Calculated properties

DFT (PBEsol) gives ordered AlSb0.75P0.25 in P-43m (P-42m-type ordering) an energy relative to the ordered P-43m structure of 0.000 meV per atom.